{"compound": "amorphous multicomponent oxide with In, Ga and Zn cations in a mole ratio of 2:1:3", "system": "O atom (neighbours In at 2.13 Å (which has 5 O), In at 2.16 Å (5 O), In at 2.23 Å (6 O), In at 2.27 Å (6 O); 2.84 Å from the defect) at an O vacancy (charge 0; the missing O was bonded to 1 In, 1 Ga and 1 Zn; nearest metals Ga at 1.7 Å, Zn at 1.7 Å, In at 2.2 Å, In at 3.0 Å and Zn at 3.3 Å), smeared by 1 eV, energy axis anchored to the peak position measured for ZnO", "method": "r²SCAN with a full core hole", "remark": "not checked against measurements; a learned potential made the glass", "peak cross-section of the O K-edge absorption (1st of 2 peaks) [Mb]": 0.87, "peak cross-section of the O K-edge absorption (2nd of 2 peaks) [Mb]": 1.05}
{"compound": "monoclinic (P21/c) ZrO2 with Sc on 6.25% of the cation sites and V on 6.25% of the cation sites", "system": "stress-free, one quasi-random Zr28Sc2V2O64 cell", "method": "DFT (LDA)", "remark": "not checked against measurements", "energy relative to the polar Pca21 phase [meV per formula unit]": -37.0}
{"compound": "YAG (YAG)", "space_group": "Ia-3d", "system": "vanadium substitutional on Al, Wyckoff 16a site, 6-fold coordinated by O, mean neighbour distance 1.92 Å", "method": "DD-RSH-CAM", "distance from the V atom to its nearest neighbour, O (charge -1) [Å]": 2.11, "displacement of the V atom from the lattice site (charge -1) [Å]": 0.00, "distance from the V atom to its nearest neighbour, O (charge -2) [Å]": 2.11, "displacement of the V atom from the lattice site (charge -2) [Å]": 0.01}
{"compound": "substitutionally doped 2H-WSe2 (P63/mmc, V on W, site fraction 12.5%, N_V = 2.0×10²¹ cm⁻³)", "system": "layered bulk crystal, periodic neutral dopants, pristine r2SCAN+rVV10 cell, no SOC", "method": "TASK on r²SCAN+rVV10 geometries", "remark": "not checked against measurements; the sampled k-points may miss some valleys", "Fermi level below the valence band edge (undoped host with as many holes in jellium) [eV]": 0.468}
{"compound": "O vacancy near the interface of the (001) face of monoclinic ZrO2 on amorphous SiO2", "system": "interface 2, 5.9 Å deep in monoclinic ZrO2, 3 bonds to Zr", "method": "TASK", "remark": "one site in one model; shallow levels aren't counted", "stable charge with the Fermi level at the VBM of monoclinic ZrO2 [e]": 2, "stable charge with the Fermi level at the CBM of monoclinic ZrO2 [e]": -2}
{"compound": "silicon (Si)", "system": "substitutional Au next to the H interstitial, most stable geometry for each charge state", "method": "hybrid DFT (HSE06)", "change in formation energy at a hydrostatic volume change of -1.5% (charge -1, Fermi level at the valence band top) [meV]": 45, "change in formation energy at a hydrostatic volume change of +1.5% (charge -1, Fermi level at the valence band top) [meV]": -46, "change in formation energy at -2% biaxial strain in the (001) plane in the most favourable orientation (charge -1, Fermi level at the valence band top) [meV]": -110, "change in formation energy at +2% biaxial strain in the (001) plane in the most favourable orientation (charge -1, Fermi level at the valence band top) [meV]": -322, "change in formation energy at -1% strain under uniaxial stress along [110] in the most favourable orientation (charge -1, Fermi level at the valence band top) [meV]": -98, "change in formation energy at +1% strain under uniaxial stress along [110] in the most favourable orientation (charge -1, Fermi level at the valence band top) [meV]": -119}
{"compound": "the reaction SiHCl3* → SiCl3* + H* on Si-terminated MnP-type RhSi(011) (axes b < a < c) precovered with 12.6 Si per nm²", "system": "1.58 nm² cell", "method": "rev-vdW-DF2", "remark": "this method missed its lab check on clean surfaces' barriers; the search may have missed a lower arrangement of the layer; it binds differently on the clean surface", "energy of the transition state less that on the clean surface, both relative to the gas [eV]": 0.37}
{"compound": "ruthenium monosilicide (RuSi)", "space_group": "Pm-3m", "system": "Ir diffusing by the vacancy mechanism, replacing silicon, with a silicon-site vacancy as its partner", "method": "DFT (r2SCAN)", "Bader charge of Ir (in the lowest state) [e]": -0.43, "magnetic moment of Ir (in the lowest state) [μB]": 0, "relaxation volume (in the lowest state) [Å³]": -1.2, "shortest Ir-Ru distance (in the lowest state) [Å]": 2.57, "shortest Ir-Si distance (in the lowest state) [Å]": 2.86}
{"compound": "fluorinated α-Al2O3(0001), θ(F) = 10.2 nm⁻²", "system": "reaction Al* + 3 F* + en(g) → Al vacancy + AlF3(en)(g) (en = ethylenediamine) at a top Al atom (originally bonded to 3 F and 3 O), reconstructed surface, 1.37 nm² cell", "method": "ωB97M-V//r²SCAN+rVV10", "remark": "not checked against measurements; the surface has many rebuilt forms, and lower ones may exist", "overall reaction energy per atom removed [eV]": 2.55}
{"compound": "aluminum nitride (AlN)", "system": "Ca substitutional on Al next to an Y substitutional on Al, charge +1, spin 1, about Cs symmetry, nucleus: N with 4 Al at 1.85 to 1.90 Å, 2.79 Å from the atom with the most spin, mean of 2 alike", "method": "hybrid DFT (HSE06)", "remark": "the sign means little, as η is near 1", "quadrupole coupling eQVzz/h of ¹⁴N [MHz]": 0.14, "field-gradient asymmetry η": 0.99}
{"compound": "m-hafnium oxide", "system": "W substitutional on Hf next to the H interstitial, net magnetization 2 μB (q = -1), 1 μB (q = -2), metastable geometry for q = -1", "method": "HISS", "remark": "this method missed its lab check", "transition level above valence band (-1/-2) [eV]": 5.74, "transition level below conduction band (-1/-2) [eV]": 0.84}
{"compound": "gallium-doped ZrO2 in the polar Pca2_1 phase, Ga on 6.25% of cation sites with compensating V_O on 1.56% of O sites", "system": "Zr30Ga2O63 SQS (one configuration), (001) film strained biaxially by -3%, collective polarization reversal, o-t-o path", "method": "r²SCAN+rVV10", "mean travel of the anions relative to the cations [Å]": 0.534, "effective charge of an anion over its travel [e]": -2.09}